compound  system  functional  remark  lg(r/s⁻¹) per vacant site for reaction from the gas phase at 300 °C and 1 Torr  lg(r/s⁻¹) per vacant site for reaction from the gas phase at 400 °C and 1 Torr
dried amorphous SiO2, with strained, exposed Si and 1.4 free OH per nm²  reaction O-H* + InMe3 → O-InMe2* + CH4 (first ligand exchange), 1.45 nm² cell  transition-state theory on HSE06-D3(BJ)//r2SCAN+rVV10  r2SCAN+rVV10 missed its lab check on barriers; one patch of a glass that a learned potential made  3.9  3.4